Computed values

HSE run on tetragonal IrPt2Sn in P4/mmm finished: calculated electronic band gap = 0.00 eV